Simulation summary

Within DFT (r2SCAN), tetragonal ordered CdS0.4Se0.6(100) surface (I-4m2) (4.2 Å thick layer) is found to have an ionization energy of 5.98 eV.